| Formula | Space group | Theory | Compression modulus [GPa] |
|---|---|---|---|
| trigonal BiSnAu | P3m1 | PET-OMat-S (machine-learned potential) | 42 |
| rhombohedral MoCr3Nb2 | R-3m | SevenNet-0 (machine-learned potential) | 208 |
| Ca3Bi2Se6 | R-3m | rVV10 | 42 |
| tetragonal RuRhTa2 | P4/mmm | DFT-HSE06 | 265 |